Calculated properties

| crystal | space group | functional | maximum local spin magnetic moment μ_spin within a sphere [μ_B] | relative energy of the lowest-lying non-altermagnetic spin structure (lowest altermagnet taken as zero) [meV per magnetic atom] |
|---|---|---|---|---|
| CsV2O5 | P21/c | r²SCAN+U | 0.67 | -3.1 |